Within DFT-r2SCAN, P$_7$SiTh$_6$ (R3) is found to have an average volume per atom of 23.4 Å³/atom.
Al$_2$BLaOs$_2$ (P4/mmm) was studied in DFT-PBEsol, where its product λ⟨ω²⟩ of EPC constant and mean square phonon frequency equals 133 meV² and its logarithmically averaged phonon energy ħω_log equals 17.4 meV.
Within DFT-HSE06, Ca$_5$HP$_3$ (P6$_3$/mcm) is found to have a net magnetic moment μ of 0.00 μ_B/atom.
ferroelectric LiO$_3$Ta (R3c) was studied in DFT-r2SCAN, where its ε$_{inf}$ equals 4.63, its lowest optical phonon frequency at Γ equals 145 1/cm, its max. Gamma-point phonon frequency (incl. LO/TO splitting) equals 917 1/cm and its average frequency of the IR-active modes equals 184 1/cm. When LiO3Ta (R3c) is measured, the electronic permittivity is 4.75 (single crystal, at 500 nm, along c, square of index near 500 nm, not long-wavelength limit).
Within DFT-r2SCAN, Mg2Pd4SnSi (P4/mmm) is found to have a width of the transparency window above the lowest plasmon of 0.00 eV, a bandwidth of hyperbolic dispersion of 0.00 eV, a chroma in the L*a*b* color space of 31, a L* of 66, a colour coordinate a* of 30 and a CIE 1976 colour parameter b* of 8.
Within DFT-HSE06, AsBiO$_4$ (I4$_1$/amd) is found to have a calculated energy band gap of 4.74 eV.
Within r2SCAN+rVV10, I$_5$Sn$_2$Tl (I4/mcm) is found to have an energy separation between the highest and second-highest valence bands at the VBM k-point of 0.19 eV, a minimum energy separation to the next conduction band for states near the CBM of 0.65 eV and a smallest energy separation to the next band among states near the valence band maximum of 0.00 eV.
Within DFT-r2SCAN, GePS (Cmcm) is found to have an average volume per atom of 24.1 Å³/atom.